Simulation summary

crystal; symmetry; system; functional; remark; electron affinity [eV]; observed
rhombohedral bismuth selenide; -; nanosheet, 1 layer; r²SCAN; -; 4.92; -
rock-salt YbS; Fm-3m; (001) surface, 8.5 Å film; HSEsol; 4f levels left out; 2.56; -
CuPt-ordered GaP0.5As0.5 (11-20) surface; R3m, rhombohedral; 7.8 Å film; PBEsol+D3; -; 4.15; -
ZnGePAs (11-20) surface; R3m, rhombohedral; 7.8 Å film; GGA-PBEsol; -; 4.72; -
In2SeS; P3m1; sheet, 2 layers; revPBE+D3(BJ); -; 4.16; -
aluminum antimonide (110) surface; -; 15.2 Å film; GGA-PBEsol; -; 4.39; electron affinity = 3.6 eV (single crystal, (110) face, 300 K)
alumotantite (aluminum tantalate); -; (010) surface, 16.9 Å film; r²SCAN; -; 3.55; -
In2GaAl2P5; R3m; (11-20) surface, 8.0 Å film; r²SCAN; -; 4.00; -
Zn2CaSb2 (10-11) surface; P-3m1, trigonal; 13.8 Å film; r²SCAN; -; 3.52; -
germanium (001) surface; Cmcm, orthorhombic; 13.2 Å film, hydrogen-capped; HSE06@PBE; doubtful: the k-points may have missed a band edge, or a crossing of bands; 3.65; -
ordered Hf0.5Zr0.5O2 (100) surface; Pmmn, orthorhombic; 5.4 Å film; GGA-PBE; -; 2.20; -
ordered In0.8Ga0.2P0.4As0.6 (100) surface; Imm2, orthorhombic; 8.5 Å film; GGA-PBE; -; 4.09; -
PbZn2GeO4; -; nanosheet; HSEsol; doubtful; 2.27; -
ordered Mg0.5Zn0.5O (110) surface; P4/mmm, tetragonal; 6.4 Å film; PBE+D4; -; 3.23; -
ordered Sn0.5Ge0.5Se; P2_1/m, monoclinic; nanosheet, 1 layer; LDA; -; 4.45; -
ordered InP0.5Sb0.5 (11-20) surface; P3m1, trigonal; 6.7 Å film; revPBE+D3(BJ); -; 3.99; -